{"formula": "Al₄GaAu₃Y₂", "sg": "P-4m2, No. 115", "xc": "r²SCAN", "ε1 at 633 nm": -0.80, "imaginary part of the dielectric function at 633 nm": 16}
{"formula": "Tl₃AsS₄ fangite", "xc": "r2SCAN+rVV10", "elastic tensor component C44 [GPa]": 1.7, "elastic tensor component C55 [GPa]": 10.0, "elastic tensor component C66 [GPa]": 10.2}
{"formula": "CoPtN", "sg": "R-3m", "xc": "r²SCAN", "elastic tensor component C11 [GPa]": 474, "elastic tensor component C12 [GPa]": 188, "elastic tensor component C13 [GPa]": 153, "elastic tensor component C33 [GPa]": 492, "elastic tensor component C44 [GPa]": 95.0, "elastic tensor component C14 [GPa]": -28.7}
{"formula": "Ba5OS4", "sg": "I4", "xc": "r2SCAN+rVV10", "bandgap pressure coefficient αP [meV/GPa]": -27.9, "calculated ∂Eg/∂(ln V) [eV]": 1.27, "calculated aV (lowest direct gap) [eV]": 1.45, "B [GPa]": 45.4}
{"formula": "In15Bi", "sg": "P-6m2", "xc": "r²SCAN", "volume per atom [Å³/atom]": 27}
{"formula": "C₁₂H₁₄N₂", "sg": "P2₁, No. 4", "xc": "r2SCAN+rVV10 shifted to the HSE06 gap", "long-wavelength limit of the optical refractive index n∞": 1.73, "optical dielectric constant": 2.98, "index of refraction n for 589 nm light": 1.76, "Δn(λ → ∞)": 0.075, "589 nm birefringence": 0.082, "Abbe number (νd)": 29}
{"formula": "LaZn2Ga", "sg": "Amm2", "xc": "r²SCAN", "Vzz at the Ga nucleus [×10²¹ V/m²]": -2.68, "ηQ(Ga)": 0.28, "Ga NQCC (absolute value) [MHz]": 11.1, "highest zero-field quadrupole resonance frequency of the Ga nuclei [MHz]": 5.61}
{"formula": "K2Zn(NH2)4", "sg": "P-1", "xc": "r²SCAN", "bulk-to-shear modulus ratio": 2.63, "longitudinal sound velocity vL [km/s]": 3.63, "transverse elastic wave velocity vt [km/s]": 1.82, "average sound velocity [km/s]": 2.04, "characteristic Debye temperature Θ [K]": 272, "κph,min [W/m-K]": 0.81}